Computed values

SevenNet-l3i5 (machine-learned potential) predicts that the neutral point defect H(i) in Ge2STe (Cm, #8) (36-atom supercell, elemental reference states) has a formation enthalpy of 0.47 eV.